Calculated properties

The (001) surface plane of CaRu2Al2B [P4/mmm] was studied in r²SCAN, where its surface energy equals 1.21 J/m2.

The (10-11) surface of Nb3N2 [R-3c] was studied in r²SCAN, where its surface energy equals 2.48 J/m2.

The (0001) surface plane of hexagonal barium aluminate [P6_3] was studied in r²SCAN, where its surface energy equals 1.21 J/m2.

The (22-1) surface plane of GaB15As8P8 [C2] was studied in r²SCAN (remark: may be polar), where its surface energy equals 1.61 J/m2.

Within r²SCAN, the (111) surface plane of γ′-trinickel aluminide is found to have a surface energy of 2.12 J/m2.

Within r2SCAN+rVV10, the (310) surface of BaGaAlSe4 [P4/nbm] is found to have a surface energy of 0.49 J/m2.

The (110) surface plane of Sr8BiAl11O24Se2 [P-4] was studied in r²SCAN (remark: may be polar), where its surface energy equals 1.13 J/m2.

Within r²SCAN, the (111) surface plane of BaGa4O7 [C2/c] (remark: perhaps lowered by a distortion) is found to have a surface energy of 1.06 J/m2.